Calculated properties

A sheet of GeBrI (+1% biaxial strain in its plane) was studied in PBEsol (remark: doubtful), where its ionization energy equals 6.37 eV.
Within HSE06, a 2D sheet of Sc2Se2Te (remark: doubtful) is found to have an ionization energy of 5.70 eV.
A 2D sheet of PtZrS4 (+1.6% uniaxial strain along a shortest lattice vector, other dimensions held) was studied in PBE, where its ionization energy equals 6.10 eV.
Within RPBE, a 2D sheet of Bi2Sb4Te9 is found to have an ionization energy of 4.83 eV.
A 2D sheet of Sn3SrO4 was studied in PBE+D3 (remark: doubtful), where its ionization energy equals 4.85 eV.
A 2D sheet of BiSbTe3 (+6% biaxial strain in its plane) was studied in PBE, where its ionization energy equals 5.50 eV.
Within PBEsol, a sheet of HSnPO3 is found to have an ionization energy of 6.08 eV.
A sheet of LiO4Br (on the lattice of LiO4I) was studied in LDA, where its ionization energy equals 8.30 eV.
Within r²SCAN+D3(BJ)-ATM, a sheet of NaNbCl6 is found to have an ionization energy of 8.00 eV.
Within r²SCAN, a 2D sheet of CdCaCl4 (+1.5% uniaxial strain in its plane, at right angles to a shortest lattice vector) is found to have an ionization energy of 8.44 eV.
Within LDA, a 2D sheet of InSe is found to have an ionization energy of 6.11 eV.
Within PBE, a sheet of Sb4S3Se3 (+2% biaxial strain in its plane) (remark: doubtful) is found to have an ionization energy of 5.66 eV.
A sheet of CdPbO2 (-1% biaxial strain in its plane) was studied in PBE+D3 (remark: doubtful), where its ionization energy equals 3.98 eV.
Within r²SCAN, a 2D sheet of MoSTe (remark: doubtful) is found to have an ionization energy of 5.48 eV.
Within LDA, a 2D sheet of Sb2SeTe2 (+3% biaxial strain in its plane) (remark: doubtful) is found to have an ionization energy of 5.80 eV.
A 2D sheet of ScSbSe2Te was studied in HSE06 (remark: doubtful), where its ionization energy equals 4.90 eV.
Within HSE06, a 2D sheet of BiSb3Se2Te4 (+0.8% uniaxial strain in its plane, at right angles to a shortest lattice vector) is found to have an ionization energy of 5.26 eV.
Within r²SCAN, a sheet of GaSe (-1% biaxial strain in its plane) is found to have an ionization energy of 6.10 eV.
A 2D sheet of GaFeO2Br2 (on the lattice of FeGaO2Cl2) was studied in LDA (remark: doubtful), where its ionization energy equals 6.30 eV.
Within PBE, a 2D sheet of WSSe (+3.2% biaxial strain in its plane) (remark: doubtful) is found to have an ionization energy of 4.93 eV.
A 2D sheet of PtSSe (+1.5% biaxial strain in its plane) was studied in PBEsol, where its ionization energy equals 5.86 eV.
A sheet of PtTe2 was studied in PBE, where its ionization energy equals 4.77 eV.
Within PBE, a sheet of WS2 is found to have an ionization energy of 5.72 eV.
Within HSE06@PBE, a 2D sheet of ordered Sn0.5Ge0.5S0.5Se0.5 (+2% uniaxial strain along a shortest lattice vector) is found to have an ionization energy of 4.95 eV.